| formula | space group | case | method | remark | result |
|---|---|---|---|---|---|
| ordered Mg0.2Cd0.8O | I-4 | nitrogen substitutional on oxygen (next to 4 Cd), on 1 of 20 sublattice sites | r2SCAN meta-GGA | - | net spin moment of the cell 1 μB; largest spin moment on one atom 0.472 μB |
| P4N6O | Pnnm | selenium substitutional on nitrogen (3-fold site), on 1 of 24 sublattice sites | r2SCAN meta-GGA | - | net spin moment of the cell 1 μB; largest spin moment on one atom 0.172 μB |
| Tl3BS3 | P2_1/m | cobalt substitutional on boron, on 1 of 4 sublattice sites | r2SCAN+rVV10 | - | net spin moment of the cell 4 μB; largest spin moment on one atom 2.454 μB |
| CdNiF6 | R-3 | neutral nickel vacancy, supercell of 32 atoms | EV93 | - | net spin moment of the cell 3.996 μB; largest spin moment on one atom 0.696 μB |
| WMnO4 | Cmcm | neutral hydrogen at an interstitial site, supercell of 36 atoms | mTASK | not the ground state | net spin moment of the cell 29 μB; largest spin moment on one atom 4.694 μB |
| rhombohedral perovskite NiLaO3 | - | aluminum substitutional on nickel, on 1 of 8 sublattice sites | HSEsol | - | net spin moment of the cell 7 μB; largest spin moment on one atom 1.409 μB |
| AlPS2Se2 | P222 | neutral Al vacancy (next to 4 S), 24-atom cell | rVV10 | - | net spin moment of the cell 1 μB; largest spin moment on one atom 0.259 μB |
| Pt4Ti4GeSi3 | R3m | neutral silicon vacancy (site 1 of 3), supercell of 36 atoms | DFT (PBEsol) | doubtful: the moment doesn't fit the electron count, so bands are partly filled on this k-mesh | net spin moment of the cell 0.926 μB; largest spin moment on one atom 0.094 μB |
| SnCu2Cl6 | R3 | lead substitutional on copper (site 2 of 2), on 1 of 8 sublattice sites | r2SCAN+rVV10 | - | net spin moment of the cell 1 μB; largest spin moment on one atom 0.209 μB |
| stannite-type SnCdCu2S4 | - | germanium substitutional on sulfur, on 1 of 16 sublattice sites | DFT (PBEsol) | doubtful | net spin moment of the cell 0.422 μB; largest spin moment on one atom 0.067 μB |
| KB2TaO6 | Pmn2_1 | neutral potassium vacancy, supercell of 40 atoms | DFT (PBEsol) | - | net spin moment of the cell 0.999 μB; largest spin moment on one atom 0.116 μB |
| Y2Mg3Si3N8 | Pm | neutral yttrium interstitial, supercell of 32 atoms | r2SCAN meta-GGA | - | net spin moment of the cell 1 μB; largest spin moment on one atom 0.096 μB |
| CuNi3Pt12 | P4/mmm | silver substitutional on platinum (site 3 of 5), Ag doping level: 4.17% | DFT (PBEsol) | doubtful | net spin moment of the cell 4.887 μB |
| inverse Heusler CoFe2Ge | - | molybdenum substitutional on germanium, on 1 of 8 sublattice sites | DFT (PBEsol) | doubtful | net spin moment of the cell 41 μB |
| Ti2HfGeO8 | Pmm2 | nitrogen substitutional on oxygen (site 6 of 8), on 1 of 32 sublattice sites | r2SCAN meta-GGA | - | net spin moment of the cell 1 μB; largest spin moment on one atom 0.719 μB |
| CrCdRbCl6 | P312 | manganese substitutional on chromium, on 1 of 6 sublattice sites | GAM | - | net spin moment of the cell 19 μB; largest spin moment on one atom 3.941 μB |